Calculated properties

1. YGe3 [Cmcm]: DFT (r2SCAN) longest Y bond length in the first coordination shell 3.256 Å
2. Y2S3 [Fddd], (001) plane strained biaxially by +1%: DFT (r2SCAN) longest Y bond length in the first coordination shell 2.808 Å, lattice strain Δd/d0 of the (001) planes -0.564 %
3. ordered Y3Ag2Al0.5Ga0.5 [C2/m], (010) plane strained biaxially by +0.8%: DFT (r2SCAN) longest Y bond length in the first coordination shell 3.727 Å, lattice strain Δd/d0 of the (010) planes -0.725 %
4. Y6Ir3CoNi2Zn3 [Imm2]: DFT (r2SCAN) longest Y bond length in the first coordination shell 3.581 Å
5. Y4Sb3S [Pmm2], (100) plane strained biaxially by +1%: DFT (r2SCAN) longest Y bond length in the first coordination shell 3.150 Å, lattice strain Δd/d0 of the (100) planes -0.804 %
6. Y2C3N6 [C2/m], +2% uniaxial deformation along [010]: hybrid DFT (HSE06) longest Y bond length in the first coordination shell 2.489 Å, mean ε_trans -0.433 %
7. YIrGe2 [Cmcm], 9 GPa: DFT (r2SCAN) longest Y bond length in the first coordination shell 3.680 Å, change in cell volume -6.260 %
8. YLu2Sc3Pd6 [Immm], -0.5% uniaxial deformation along [001]: DFT (r2SCAN) longest Y bond length in the first coordination shell 2.957 Å, mean ε_trans 0.174 %